First-principles data

Calculations on a V_Al[0] center in Rh2CoAl4 (P4/mmm) (28 atoms per supercell, pure elements as reference) with PBEsol yield an energy of formation of 2.57 eV.
With r2SCAN, we obtain for the (101) surface of Ti3Nb2Ru5 (P4/mmm) (9.0 Å film) a DOS near E_F (about ±0.2 eV) of 0.661 states/eV per atom.